Calculated properties

Ni8V2Ge (C2/m) / r²SCAN / absolute value of the nuclear quadrupole coupling constant of germanium 11.1 MHz / highest pure quadrupole resonance frequency of germanium 1.72 MHz
Bi2In2Au2Pt (C2/m) / r2SCAN+rVV10 / absolute value of the nuclear quadrupole coupling constant of bismuth 217 MHz / highest pure quadrupole resonance frequency of bismuth 36.2 MHz
Cu2AuAsSe4 (I-42m) / r²SCAN / absolute value of the nuclear quadrupole coupling constant of arsenic 2.79 MHz / highest pure quadrupole resonance frequency of arsenic 1.39 MHz / principal component of the electric field gradient at the selenium site 38.3 ×10²¹ V/m² / electric field gradient asymmetry η at the selenium nucleus 0.21
ScMnNi (Imma) / r²SCAN / absolute value of the nuclear quadrupole coupling constant of manganese 34.7 MHz / highest pure quadrupole resonance frequency of manganese 10.2 MHz / principal component of the electric field gradient at the nickel site -2.43 ×10²¹ V/m² / electric field gradient asymmetry η at the nickel nucleus 0.29 / absolute value of the nuclear quadrupole coupling constant of nickel 9.53 MHz / highest pure quadrupole resonance frequency of nickel 4.83 MHz
K2Mg2Se2S (C2/m) / r2SCAN+rVV10 / absolute value of the nuclear quadrupole coupling constant of sulfur 7.85 MHz / highest pure quadrupole resonance frequency of sulfur 4.05 MHz
Ga4CuIr2Sr (R-3m) / r²SCAN / absolute value of the nuclear quadrupole coupling constant of copper 1.97 MHz / highest pure quadrupole resonance frequency of copper 0.984 MHz
Zn2Pd8Hf (C2/m) / r²SCAN / absolute value of the nuclear quadrupole coupling constant of zinc 5.37 MHz / highest pure quadrupole resonance frequency of zinc 1.59 MHz
NiTm2BaO5 (Pnma) / r2SCAN+U / absolute value of the nuclear quadrupole coupling constant of nickel 28.1 MHz / highest pure quadrupole resonance frequency of nickel 14.1 MHz
VTiC (Pnma) / r²SCAN / absolute value of the nuclear quadrupole coupling constant of vanadium 1.63 MHz / highest pure quadrupole resonance frequency of vanadium 0.327 MHz / principal component of the electric field gradient at the carbon site 0.55 ×10²¹ V/m² / electric field gradient asymmetry η at the carbon nucleus 0.86
Gd3WO6Cl3 (P63/m) / r²SCAN / absolute value of the nuclear quadrupole coupling constant of chlorine 7.84 MHz / highest pure quadrupole resonance frequency of chlorine 4.11 MHz
SrBaRb2Cl6 (P21/c) / r2SCAN+rVV10 / absolute value of the nuclear quadrupole coupling constant of barium 10.1 MHz / highest pure quadrupole resonance frequency of barium 5.09 MHz / principal component of the electric field gradient at the strontium site 0.87 ×10²¹ V/m² / electric field gradient asymmetry η at the strontium nucleus 0.76 / absolute value of the nuclear quadrupole coupling constant of strontium 6.41 MHz / highest pure quadrupole resonance frequency of strontium 1.02 MHz
Ga3PdRu2 (P4/mmm) / r²SCAN / absolute value of the nuclear quadrupole coupling constant of palladium 89.8 MHz / highest pure quadrupole resonance frequency of palladium 26.9 MHz